{"formula": "wurtzite-phase AlN in which 25% of the cations are replaced by magnesium and 25% by hafnium, with the substituents filling entire cation columns along the polar axis", "case": "fully relaxed Al24Mg12Hf12N48 supercell", "xc": "r2SCAN+rVV10", "ε⊥^S (static, E ⊥ c)": 9.00, "c-axis static dielectric constant, strain-clamped": 16.22}